crystal; case; theory; remark; result
bond scission of adsorbed CH3C(CH)O that gives CH3C(C)O* and H* on ruthenium (10-15); -; RPBE//rev-vdW-DF2; not checked against measurements; reaction energy for separately adsorbed reactants and products -0.73 eV
amorphous HfO2 with 6.7 OH per nm²; "reaction O-[C6H11]* + MoCl5 → O-MoCl4* + [C6H11]Cl at a full inhibitor layer of 3-hexyne (bound by hexyne + H* → C6H11*; 2.5 per nm²), 1.19 nm² cell"; optB88-vdW//r2SCAN+rVV10; "not checked against measurements; one patch of a glass that a learned potential made; the separated products may be too high"; reaction energy between isolated reactants and isolated products -0.38 eV
organosilicate glass (SiCOH) with one methyl group to three Si (modelled as Si30C10O55H30); reaction Si-CH3 + HCl → Si-Cl + CH4 of one molecule with one Si-CH3 bond, at one 1.84 Å bond picked for a low product, with the attacked Si bonded to 3 O and 1 C, and the leaving C to 3 H and 1 Si at angles of 111°, 111° and 111° to the bond; rev-vdW-DF2 on r2SCAN+rVV10 geometries; "the same calculation in r2SCAN+rVV10 missed its lab check on reaction energies; the glass is a bond-switching model"; overall reaction energy from the separated molecule and glass to the reacted glass and gaseous by-product (negative if exothermic) -0.95 eV
Si(100)-2×1 with both atoms of every dimer capped by a single H; reaction Si-H* + MoOCl4 → Si-MoOCl3* + HCl (ligand exchange on a hydrogen-ended surface), 1.18 nm² surface cell; RPBE//r2SCAN+rVV10; not checked against measurements; "energy of the separated products relative to the separated reactants 0.85 eV; energy of the separated products relative to the separated reactants, at the best site found 0.64 eV; energy of reaction from isolated reactants to adsorbed products, before any product desorbs 1.28 eV; energy of desorption of the gaseous product -0.43 eV"
reaction Al(acac)(CH3)* → Al(acac)* + CH3* on Mo(111); acac: acetylacetonate; optB88-vdW//rev-vdW-DF2; this method puts whole depositions too far uphill; reaction energy for separately adsorbed reactants and products 0.16 eV
CCHCH2CCCHCHC(a) → CHCHCCCH2CHC(a) + C(a) on the iridium (111) surface; -; r2SCAN+rVV10//rev-vdW-DF2; not checked against measurements; reaction energy for separately adsorbed reactants and products 0.10 eV
elementary step TiNF3* → TiF3* + N* over the TiN(100) facet terminated by both nitrogen and titanium; -; RPBE//rev-vdW-DF2; this method puts whole depositions too far uphill; reaction energy for separately adsorbed reactants and products 2.61 eV
GaN(0001), with OH on three in four of the top Ga atoms and H2O on the rest; reaction O-H* + MoO2Cl2 → O-MoO2Cl* + HCl (first ligand exchange), 1.05 nm² surface cell; ωB97M-V//r2SCAN+rVV10; "not checked against measurements; the polar slab has an unscreened field"; energy of the separated products relative to the separated reactants, at the best site found -0.93 eV